{"compound": "Cu3ZnAl2", "space_group": "P4/mmm", "method": "HISS", "wavenumber of the lowest-lying optical phonon at the Brillouin zone centre (negative if imaginary) [cm-1]": 109.4}
{"compound": "InGa2N2As", "space_group": "Imm2", "system": "+1.5% biaxial strain in the (001) plane, other dimensions held", "method": "MS-PBEl", "DOS within ~0.2 eV of E_F [states/eV per atom]": 0.139, "strain-induced change in total energy [meV per atom]": 5.287, "mean in-plane stress (negative in compression) [GPa]": 3.243}
{"compound": "Sr2Cr2OS2F2", "space_group": "I4/mmm", "system": "under 12 GPa pressure", "method": "PBEsol+DMFT", "calculated energy band gap [eV]": 0.0}
{"compound": "AgNi2AlO4 (silver nickel aluminum oxide)", "space_group": "I-42m", "system": "+2.4% (110) biaxial strain", "method": "LDA+U", "remark": "doubtful: the cell isn't fully relaxed", "calculated energy band gap [eV]": 0.0}
{"compound": "Li2CdSiSe4", "space_group": "I-4", "system": "-2.4% strain along [100], no Poisson relaxation", "method": "DFT (r2SCAN)", "remark": "without LO-TO splitting", "ω_max(Γ) [cm-1]": 417}
{"compound": "BaSn2 intermetallic", "space_group": "Imma", "method": "hybrid DFT (HSE06)", "calculated energy band gap [eV]": 0.0}
{"compound": "GeSn2Te3", "space_group": "C2/m", "method": "DFT (r2SCAN)", "calculated energy band gap [eV]": 0.2}
{"compound": "TaPd2 intermetallic", "space_group": "Immm", "system": "(100)-plane biaxial strain: -2.25%, cell clamped out of plane", "method": "hybrid DFT (HSE06)", "calculated energy band gap [eV]": 0.0}
{"compound": "Sc2TiZnC (scandium titanium zinc carbide)", "space_group": "P4/mmm", "method": "DFT (r2SCAN)", "density [g/cc]": 4.271, "mean nearest-neighbour (NN) spacing [Å]": 2.344, "cell length a [Å]": 4.470, "length of lattice vector c [Å]": 4.187, "average Zn-site bond length (12 nearest neighbors) [Å]": 3.095}
{"compound": "Li2CdI4 (lithium cadmium iodide)", "space_group": "P-42m", "system": "-1.2% (001) biaxial strain", "method": "hybrid DFT (HSE06)", "calculated minimum direct energy gap [eV]": 3.635}
{"compound": "ordered Ge0.5Si0.5O2", "space_group": "Cmmm", "method": "rVV10", "volume [Å3/atom]": 9}
{"compound": "RbHg2InSe4 (rubidium mercury indium selenide)", "space_group": "I222", "method": "r²SCAN+rVV10", "remark": "doubtful", "directional harmonic mean hole mass ⟨1/m_h*⟩⁻¹ [m_0]": 1.364}
{"compound": "In4P2BiSb", "space_group": "P-4m2", "method": "DFT (PBEsol)", "bulk modulus B [GPa]": 50}
{"compound": "ordered Ta0.5Nb0.5CoSi", "space_group": "P-4m2", "method": "MACE-MPA-0 (machine-learned potential)", "bulk modulus B [GPa]": 199}
{"compound": "Li2CrOF5", "space_group": "Cm", "method": "hybrid DFT (HSE06)", "heat of formation [eV per atom]": -2.6}
{"compound": "Y2IrAgC (yttrium iridium silver carbide)", "space_group": "P4/mmm", "method": "DFT (PBEsol)", "DOS within ~0.2 eV of E_F [states/eV per atom]": 0.318, "polycrystalline shear modulus in the Voigt-Reuss-Hill approximation [GPa]": 63.16, "E_Hill [GPa]": 162.3, "elastic stiffness c11 [GPa]": 217.6, "elastic stiffness c12 [GPa]": 34.30, "elastic stiffness c13 [GPa]": 62.91}